First-principles data

Ta(CH3)3Cl* + AlH3Cl* -> TaH(CH3)3Cl* + AlH2Cl* on Al-terminated Al3Ta (110); r²SCAN+rVV10//rev-vdW-DF2 (remark: the same calculation in rev-vdW-DF2 missed its lab check); activation energy Ea (reference: reactants adsorbed separately) 0.59 eV
amorphous mixed oxide of indium, gallium and zinc in the atomic proportions 10:1:1, O atom (bonded to 4 In; 3.66 Å from the defect) at interstitial H (charge -1; as a hydroxyl; nearest metals Ga at 2.4 Å, In at 2.4 Å, Zn at 2.6 Å, In at 2.8 Å and In at 3.1 Å); DFT (r2SCAN) (remark: such values missed their lab check; a learned potential made the glass; metals trap two of the electrons, and in HSE06 such forms are almost never as stable as charge +1; includes a lasting rearrangement of the glass); electric quadrupole coupling constant C_Q of the O-17 nucleus 2.75 MHz; electric-field-gradient (EFG) asymmetry η 0.43
the gas-phase dissociative ionization e⁻ + SiOCl(OH) → SiO(OH) + Cl⁺ + 2 e⁻; ωB97M-V//ωB97X-D3(BJ) (remark: not checked against measurements); thermodynamic energy threshold E_thr at 0 K 17.51 eV
the gas-phase dissociative electron attachment e⁻ + AlMe2(SH) → AlMe2⁻ + SH; r²SCAN-D4//ωB97X-D3(BJ) (remark: not checked against measurements); thermodynamic energy threshold E_thr at 0 K 3.36 eV